{"compound": "BaRhPdSi₂", "space_group": "I-4m2, tetragonal", "method": "r2SCAN", "width of hyperbolic range [eV]": 0.00, "mean interband ε2 from 800 to 2500 nm": 19}
{"compound": "Sr₂Ir₄Ge₃As", "space_group": "P-4m2, tetragonal", "method": "r2SCAN", "width of hyperbolic range [eV]": 0.00, "mean interband ε2 from 800 to 2500 nm": 35}
{"compound": "CaRhBi₃", "space_group": "Amm2, orthorhombic", "method": "r²SCAN+rVV10", "width of hyperbolic range [eV]": 0.00, "mean interband ε2 from 800 to 2500 nm": 37}
{"compound": "Ca2Rh2Ga3", "space_group": "C2/m", "method": "r2SCAN", "width of hyperbolic range [eV]": 0.00, "mean interband ε2 from 800 to 2500 nm": 35}
{"compound": "Zr₂Cd", "space_group": "I4/mmm, tetragonal", "method": "r2SCAN", "width of hyperbolic range [eV]": 0.00, "mean interband ε2 from 800 to 2500 nm": 39}
{"compound": "Y2Pd3Zn", "space_group": "P63/mmc", "method": "r2SCAN", "width of hyperbolic range [eV]": 0.00, "mean interband ε2 from 800 to 2500 nm": 34}
{"compound": "Ca₂PtCu₃Ge₄", "space_group": "P-4m2, tetragonal", "method": "r2SCAN", "width of hyperbolic range [eV]": 0.00, "mean interband ε2 from 800 to 2500 nm": 34}
{"compound": "ordered Mg₀.₅Zn₀.₅Pt₂Ga", "space_group": "R-3m, rhombohedral", "method": "r2SCAN", "width of hyperbolic range [eV]": 0.00, "mean interband ε2 from 800 to 2500 nm": 22}
{"compound": "Ag7Al3", "space_group": "C2/m", "method": "r2SCAN", "width of hyperbolic range [eV]": 0.00, "mean interband ε2 from 800 to 2500 nm": 22}
{"compound": "Sc4CSb2N", "space_group": "P-3m1", "method": "r2SCAN", "width of hyperbolic range [eV]": 0.53, "mean interband ε2 from 800 to 2500 nm": 32}
{"compound": "Mg₂Pt₄ZnSi₃", "space_group": "P-4m2, tetragonal", "method": "r2SCAN", "width of hyperbolic range [eV]": 0.00, "mean interband ε2 from 800 to 2500 nm": 46}
{"compound": "Cu₃Al₂", "space_group": "R-3m, rhombohedral", "method": "r2SCAN", "width of hyperbolic range [eV]": 0.00, "mean interband ε2 from 800 to 2500 nm": 7.3}
{"compound": "ScHf₇", "space_group": "Immm, orthorhombic", "method": "r2SCAN", "width of hyperbolic range [eV]": 0.00, "mean interband ε2 from 800 to 2500 nm": 46}
{"compound": "YCu2GeSi", "space_group": "I4mm", "method": "r2SCAN", "width of hyperbolic range [eV]": 0.00, "mean interband ε2 from 800 to 2500 nm": 23}
{"compound": "ScZn₂", "space_group": "Imma, orthorhombic", "method": "r2SCAN", "width of hyperbolic range [eV]": 0.00, "mean interband ε2 from 800 to 2500 nm": 38}
{"compound": "CaScCu₂", "space_group": "P4/mmm, tetragonal", "method": "r2SCAN", "width of hyperbolic range [eV]": 0.00, "mean interband ε2 from 800 to 2500 nm": 24}